DFT results

formula  symmetry  system  theory  remark  result
Ta₂Ru₄CuGe  P4/mmm, #123  -  DFT-r2SCAN  -  E_f -0.38 eV atom⁻¹
Cs₄Fe₂Ga₃Cr₃O₁₆  P4̄, #81  -  r²SCAN+U  -  E_f -1.91 eV atom⁻¹
CIPS (copper indium phosphorus sulfide)  Cc, #9  -  a switching path (energies and Berry phases in r²SCAN+rVV10)  -  intrinsic coercive field 120.0 MV/cm
Sm3IrO7  P212121  -  DFT-r2SCAN  -  E_f -2.87 eV atom⁻¹
LiZn₂GeO₄  I4̄2m, #121  -  DFT-r2SCAN  -  magnetization M 0.00 Bohr magnetons per atom
K₂Ag₂Au  Immm, #71  -  r²SCAN+rVV10  -  theoretical band gap 0.00 eV
Ca₄InPb₃  Im3̄m, #229  -  DFT-r2SCAN  -  V/N 29.7 Å³ per atom
Fe2Co  P-3m1  -  DFT-r2SCAN  -  V/N 11.5 Å³ per atom
potassium cuprate(III) (KCuO₂)  Immm, #71  temperature: 300  r²SCAN+U  -  maximum directional κ_L at 300 K from the r2SCAN+U phonon Boltzmann transport equation 12.51 W/(m·K); directionally averaged isotopically pure lattice thermal conductivity κ_lat at 300 K from the Boltzmann transport equation with r²SCAN+U 5.99 W/(m·K); four-phonon contribution to the total scattering rate of heat-carrying phonons at 300 K (BTE, r2SCAN+U) 14.2 %; Λ_50 (r2SCAN+U phonon BTE, 300 K) 7.6 nm; κ_ph,a (300 K, r2SCAN+U BTE) 2.07 W/(m·K); r2SCAN+U phonon thermal conductivity in the b direction at 300 K from the Boltzmann transport equation 3.19 W/(m·K)
Li₂BeTe₂  I4̄2d, #122  -  DFT-r2SCAN  -  E_f -0.83 eV atom⁻¹
Mg₂Hf₃Ge₃  P6₃/mcm, #193  -  DFT-r2SCAN  -  frequency increase Δω of the highest Raman mode on a linear contraction of 1% 13.5 cm⁻¹
α-Bi2O3  P21/c  -  r²SCANh  without LO-TO splitting  highest optical phonon frequency at Γ 563 cm⁻¹
Na₂BiSbSe₄  C2, #5  -  DFT-r2SCAN  -  optical dielectric constant 10.14; lowest optical phonon frequency at Γ 44 cm⁻¹; highest zone-centre vibrational frequency including the LO shift 207 cm⁻¹; mean polar phonon frequency 61 cm⁻¹
YCdScO₄  Pnma, #62  -  DFT-r2SCAN  -  E_f -3.05 eV atom⁻¹
Th10Sn3O26  P2/c  (010) surface  DFT-r2SCAN  -  γ_surf 1.78 J m-2
calcium scandium oxide (CaSc₂O₄)  Pnma, #62  -  DFT-r2SCAN  -  bulk elastic modulus 158 GPa